Computed values

[r2SCAN+rVV10] SbI3(0001) covered by Au(111) (remark: this method failed a lab check: work of separation): work of separation W_sep = 0.438 J/m²